Computed values

Within PBEsol, ordered W₀.₅Mo₀.₅O₃ in P4cc (remark: doubtful) is found to have a CBM effective mass of 0.24 m_0. Within r2SCAN, La₂LuAlO₆ in C2/m (under uniaxial strain of -0.8% in the [001] direction) is found to have a CBM effective mass of 1.03 m_0. W₂MoO₉ in Cmmm (+2.4% biaxial strain parallel to (001)) was studied in PBE (remark: doubtful: the gap is so narrow that the bands may be inverted), where its CBM effective mass equals 0.24 m_0. YAlS₃ in Imma was studied in WC, where its CBM effective mass equals 0.78 m_0. Within r2SCAN, ordered W₀.₂₅Mo₀.₇₅S₀.₇₅Te₁.₂₅ in Pm ((001) biaxial strain, ε∥ = +1.6%, ε⊥ = 0) is found to have a CBM effective mass of 0.64 m_0. scandium orthoaluminate in Cm (-2.4% [100] uniaxial strain, lateral dimensions fixed) was studied in r2SCAN (remark: doubtful), where its CBM effective mass equals 1.66 m_0. LaAlO3 in I4/mcm was studied in MS2, where its CBM effective mass equals 0.54 m_0. A two-dimensional structure of ordered W₀.₅Mo₀.₅Se₂ (both in-plane lattice constants changed by +1%) was studied in r2SCAN, where its CBM effective mass equals 0.39 m_0. high quartz (silicon(IV) oxide) was studied in LDA, where its CBM effective mass equals 0.67 m_0. When SiO2 (amorphous) is measured, the electron mass is 0.5 m_e (film, tunnelling effective mass, thermally grown thin oxide, Fowler-Nordheim tunnelling). Within PBEsol, ordered Cd₀.₇₅Zn₀.₂₅S₀.₂₅Se₀.₇₅ in Cm (+2% biaxial strain parallel to (001)) is found to have a CBM effective mass of 0.07 m_0. Al₂ScN₃ in P3m1 was studied in PBEsol, where its CBM effective mass equals 0.84 m_0. Hf2ZrGeO8 in P2 was studied in r2SCAN, where its CBM effective mass equals 1.20 m_0. ordered Hf₀.₅Ti₀.₅O₂ in Pmn2₁ (under 6 GPa pressure) was studied in PBE (remark: doubtful), where its CBM effective mass equals 1.58 m_0. TaNb₂AsO₁₀ in Pm (under 16 GPa pressure) was studied in r2SCAN, where its CBM effective mass equals 0.73 m_0. LaBiAl₂O₆ in P4/mmm was studied in r²SCAN+D3(BJ)-ATM, where its CBM effective mass equals 0.44 m_0. Within mBJ, Ba₃HfSn₂O₉ in P4/mmm is found to have a CBM effective mass of 0.33 m_0.